DFT results

At the DFT-PBEsol level, the (001) facet of La-Ni compound La2Ni (#62) (NSP calculation) shows a surface energy per unit area of 0.80 J m⁻².
According to r²SCAN+rVV10, the (102) facet of copper zinc indium selenide CuZn2InSe4 (#82) has a surface energy per unit area of 0.57 J m⁻².